Simulation summary

crystal; system; functional; remark; result
bare Ru(0001); "reaction RuO4 → RuO3* + O* at a full inhibitor layer of ethanol (bound by EtOH → C2H5O* + ½ H2; 5.7 per nm²), less one molecule per cell,, 1.57 nm² cell"; optB88-vdW//r2SCAN+rVV10; "not checked against measurements; other bonds change too; the inhibitors move aside, over an unknown barrier"; adsorbed-product state energy with respect to the isolated reactants -4.83 eV
dissociation step *CCC → *C2 + *C on the (111) facet of Mo; -; rev-vdW-DF2; not checked against measurements; reaction energy for separately adsorbed reactants and products -1.10 eV